At the HSE06-D3(BJ)//r²SCAN+rVV10 level, butanethiol adsorbed on OH-terminated amorphous SiO₂ (4.1 OH nm⁻²) (1.45 nm² cell) (remark: not checked against measurements; one patch of a glass that a learned potential made; the slab has a lower form) shows an energy change on adsorption of the intact molecule (negative if bound) of -1.03 eV.